{"formula": "ordered LiTa0.5Nb0.5O3", "sg": "R3", "case": "+2.25% biaxial strain in the (10-10) plane, other dimensions held", "xc": "HSE06@PBE", "calculated band gap [eV]": 6.02}